Compound; Case; Method; Remark; Result
amorphous indium gallium oxide (In:Ga = 3:1 in atomic ratio) with interstitial chlorine; three-coordinate chloride site when q = -1, r(In–Cl) = 2.54, 2.60 and 2.90 Å, EC − EF = 0, ½Cl2 reference state; HSE06; "a learned potential made the glass; not checked against measurements; one site in one model"; E_f (q = -1) 0.39 eV
layer of (100)-oriented o-HfO2 with an amorphous SiO2 underlayer; "Si atom (bonded to 4 O at 1.59 to 1.64 Å; bonded to the added O; 0.5 Å into the amorphous SiO2 from the interface) at interstitial O (charge -2; 0.6 Å into the amorphous SiO2 from the interface) in a stack"; HSE06 ΔSCF; "atoms' shifts narrowly missed their lab check; one small model of the interface; the frozen core made Si's shifts 12% too large in test molecules"; Si 2p binding energy shift with respect to the same atom without the defect -1.69 eV
Si; complex formed by an interstitial H atom and an interstitial Fe atom, net magnetization 2 μB (q = +1), 3 μB (q = 0), metastable geometry for q = 0; HSE06; "one vibration describes it poorly; from an extrapolated curve; such values missed their lab check"; HR factor, q = 0, starting at the q = +1 geometry 15
an isolated pair of neutral Ne and La atoms; lowest electronic state found, head-on collision, by centre-of-mass energy; scalar-relativistic PBE0; not checked against measurements; "minimum internuclear distance at a collision energy of 1 eV 2.182 Å; minimum internuclear distance at a collision energy of 3 eV 1.899 Å; minimum internuclear distance at a collision energy of 10 eV 1.576 Å; minimum internuclear distance at a collision energy of 30 eV 1.272 Å; minimum internuclear distance at a collision energy of 100 eV 0.970 Å; minimum internuclear distance at a collision energy of 300 eV 0.744 Å"